Sn3Ge3Si2 (P3m1) by HSE06 => calculated Eg 0.00 eV
CsHgBiF6 (cesium mercury bismuth fluoride) (P312) by PET-MAD-S 1.6 (machine-learned potential) => ΔEf -2.33 eV atom⁻¹
YScAu2O6 (yttrium scandium gold oxide) (P2/m) by HISS+SOC => calculated direct band gap 2.654 eV
Co2FePb (Fm-3m) by HSE06 => elastic stiffness coefficient c44 66.11 GPa, largest on-site spin moment 3.367 μB, νH 0.248, longitudinal sound velocity vl (polycrystalline) 3.907 km/s, isotropic aggregate VS 2.260 km/s, Debye temperature derived from elastic moduli 306.9 K
Ni-Mg-Ga compound NiMgGa (Amm2) by PBEsol => mean atomic volume 16.1 Å³/atom
post-perovskite CaRuO3 by r2SCAN => G_Hill 91.69 GPa, Young's modulus (Voigt–Reuss–Hill average) 235.4 GPa, ω_max(Γ) of the simulation cell 645.9 cm⁻¹, νH 0.284, longitudinal sound velocity vl (polycrystalline) 7.337 km/s, isotropic aggregate VS 4.030 km/s
Al2CO (R-3m) by PBEsol => lowest zone-center optical phonon frequency (negative if imaginary) 146.0 cm⁻¹
AlRuAs (aluminum ruthenium arsenide) (P4/nmm) by HSEsol => lowest zone-center optical phonon frequency (negative if imaginary) 97.21 cm⁻¹
Bi2OSe2 (Cmc21) by PBEsol => mean atomic volume 23.9 Å³/atom
CaB2HfO6 (R-3c) by r2SCAN => lowest zone-center optical phonon frequency (negative if imaginary) 48.83 cm⁻¹
Cs3KI4 (Cmmm) by WC => ω_max(Γ) of the simulation cell 87.45 cm⁻¹
GaAl4Sb5 (I-4) by PBEsol => mean atomic volume 29.1 Å³/atom
TiSi3C4 (P3m1) by mBEEF => conduction-band effective mass 0.93 m0
Ni2MoWGe4Si4 (C222) by PET-OMat-S (machine-learned potential) => ΔEf 0.11 eV atom⁻¹
Na3Ag3Sb2 (sodium silver antimonide) (R-3m), uniaxial [0001] strain of +1% by MACE-MPA-0 (machine-learned potential) => strain energy per atom 0.410 meV atom⁻¹, σ (uniaxial, tension positive) 0.495 GPa
BeZn3SSe3 (P3m1) by PBEsol+D3(BJ) => calculated Eg 1.70 eV